DFT results

| formula | space group | system | functional | remark | result | measured |
|---|---|---|---|---|---|---|
| Fe3Pt2Ni3 intermetallic | No. 99 | - | PBEsol | - | volume 12.1 Å³/atom | - |
| YScN2 (yttrium scandium nitride) | No. 123 | -1% uniaxial deformation along [110] | SevenNet-0 (machine-learned potential) | without LO-TO splitting | top optical phonon 495 cm-1 | - |
| ZrHfSi2O8 | No. 82 | - | MS2 | doubtful: it includes the strain energy of another functional's geometry | energy of formation -3.11 eV/atom | - |
| fcc nickel | - | -2.25% uniaxial deformation along [110] | PBE | - | net moment 0.67 μB/atom | unstrained Ni (Fm-3m): saturation moment per atom 0.606 μB (at absolute zero) |
| aluminum orthophosphate | No. 82 | - | PBEsol | doubtful: it includes the strain energy of another functional's geometry | energy relative to the P3121 structure -3.11 meV/atom | - |
| Ni3PtGe2Si2 | No. 6 | at 3 gigapascals | PBE | - | volume 13.5 Å³/atom | - |
| InNi3 intermetallic | No. 47 | - | PBEsol | - | density 9.624 g/cm³; mean distance to the nearest neighbour 2.479 Å; lattice constant a 2.789 Å; lattice constant b 3.325 Å; lattice constant c 5.412 Å; mean distance from the In site to its 12 nearest neighbours 2.677 Å | - |
| Nb3MoCrN5 (niobium molybdenum chromium nitride) | No. 156 | at 9 gigapascals | PBEsol | - | density of states within about 0.2 eV of the Fermi level 0.431 states/eV per atom | - |
| Ge2CO6 | No. 21 | - | MACE-MPA-0 (machine-learned potential) | - | volume 13.4 Å³/atom | - |
| MgTiAgTl intermetallic | No. 216 | - | PET-OMat-S (machine-learned potential) | - | shear modulus (Hill average) 23.76 GPa; Young's modulus (Hill average) 64.12 GPa; elastic constant C11 83.89 GPa; elastic constant C12 64.56 GPa; elastic constant C44 42.68 GPa; Poisson's ratio (Hill average) 0.349 | - |
| LaMnCo intermetallic | No. 74 | - | LAK | doubtful: it includes the strain energy of another functional's geometry | energy of formation 0.16 eV/atom | - |
| Ge2As2Te5 | No. 164 | +2.4% (0001) biaxial strain | rev-vdW-DF2 | - | energy relative to the unstrained cell 8.175 meV/atom; mean in-plane stress, positive in tension 1.915 GPa | - |